First-principles data

C2/m TiO(001) on P42/mnm SnO2(100) was studied in r²SCAN+rVV10, where its minimum interfacial distance equals 1.83 Å and its dipole-induced potential shift at the interface equals -2.89 eV. GdVO4(110) [I41/amd] on top of SiO2(001) [I-42d] was studied in r²SCAN+rVV10, where its minimum interfacial distance equals 1.64 Å. Within r²SCAN+rVV10, TiC(100) [Fm-3m] on top of Bi2Se3(0001) [R-3m] is found to have a minimum interfacial distance of 3.01 Å and a dipole-induced potential shift at the interface of -0.25 eV. Within r²SCAN+rVV10, P63/mmc Ti2GaN(0001) on P63mc CdS(10-10) is found to have a minimum interfacial distance of 2.42 Å and a dipole-induced potential shift at the interface of -0.10 eV. Fd-3m LuIr2(100) on Pmc21 AlInN2(010) [wurtzite (10-10)] was studied in r²SCAN+rVV10, where its minimum interfacial distance equals 2.09 Å and its dipole-induced potential shift at the interface equals -1.10 eV. Mo3B2(110) [P4/mbm] on top of HfS2(0001) [P-3m1] was studied in r²SCAN+rVV10, where its minimum interfacial distance equals 2.41 Å and its dipole-induced potential shift at the interface equals -0.27 eV. Within r²SCAN+rVV10, NdS(100) [Fm-3m] on top of CuI(10-10) [P63mc] is found to have a minimum interfacial distance of 2.18 Å and a dipole-induced potential shift at the interface of -1.29 eV. Fddd TiGe2(001) on Pm-3m CsAu(110) was studied in r²SCAN+rVV10, where its minimum interfacial distance equals 2.69 Å and its dipole-induced potential shift at the interface equals 1.90 eV. Within r²SCAN+rVV10, Pd2B(110) [Pnnm] on top of CuRhO2(10-14) [R-3m] is found to have a minimum interfacial distance of 1.34 Å. Fm-3m ErSb(100) on P41212 SiO2(001) was studied in r²SCAN+rVV10, where its minimum interfacial distance equals 2.04 Å. Within r²SCAN+rVV10, Mo(100) [Im-3m] on top of Lu2O3(100) [Ia-3] is found to have a minimum interfacial distance of 1.97 Å and a dipole-induced potential shift at the interface of 2.34 eV. Within r²SCAN+rVV10, TaN(10-10) [P-6m2] on top of Lu2O3(110) [Ia-3] is found to have a minimum interfacial distance of 1.87 Å and a dipole-induced potential shift at the interface of 3.13 eV. Sb2Te(0001) [P-3m1] on top of La2Zr2O7(110) [Fd-3m] was studied in r²SCAN+rVV10, where its minimum interfacial distance equals 3.17 Å and its dipole-induced potential shift at the interface equals 0.16 eV. LaNi2(110) [Fd-3m] on top of As2Se3(010) [P21/c] was studied in r²SCAN+rVV10, where its minimum interfacial distance equals 2.24 Å and its dipole-induced potential shift at the interface equals -1.79 eV. Within r²SCAN+rVV10, Pa-3 PdSb2(100) on Fm-3m SrPo(100) is found to have a minimum interfacial distance of 3.30 Å and a dipole-induced potential shift at the interface of 0.67 eV. Within r²SCAN+rVV10, LaZn5(10-10) [P6/mmm] on top of LiC(011) [Immm] is found to have a minimum interfacial distance of 1.99 Å and a dipole-induced potential shift at the interface of 1.41 eV. Fd-3m TiW(100) [bcc (100)] on Fm-3m GeTe(100) was studied in r²SCAN+rVV10, where its minimum interfacial distance equals 2.45 Å and its dipole-induced potential shift at the interface equals -0.75 eV. P63/mmc Zr(0001) on P-4m2 InGaP2(112) [zincblende (110)] was studied in r²SCAN+rVV10, where its minimum interfacial distance equals 2.62 Å and its dipole-induced potential shift at the interface equals 0.00 eV. P-3m1 PtSe2(0001) on P21/c As2S3(010) was studied in r²SCAN+rVV10, where its minimum interfacial distance equals 3.23 Å and its dipole-induced potential shift at the interface equals 0.03 eV. Within r²SCAN+rVV10, IrO2(100) [P42/mnm] on top of PoO2(110) [Fm-3m] is found to have a minimum interfacial distance of 1.96 Å and a dipole-induced potential shift at the interface of 2.32 eV. Within r²SCAN+rVV10, Zr2Ni(101) [I4/mcm] on top of 4H SiC(11-20) is found to have a minimum interfacial distance of 2.07 Å and a dipole-induced potential shift at the interface of -1.28 eV. Within r²SCAN+rVV10, ZrTe2(0001) [P-3m1] on top of YAlO3(110) [Pnma] is found to have a minimum interfacial distance of 3.19 Å and a dipole-induced potential shift at the interface of -0.06 eV. WC(10-10) [P-6m2] on top of Ba2ZnAs2(110) [Ibam] was studied in r²SCAN+rVV10, where its minimum interfacial distance equals 2.90 Å and its dipole-induced potential shift at the interface equals 3.02 eV. Within r²SCAN+rVV10, P-3m1 PdTe2(0001) on Pnma MoO3(100) is found to have a minimum interfacial distance of 3.12 Å and a dipole-induced potential shift at the interface of -1.77 eV.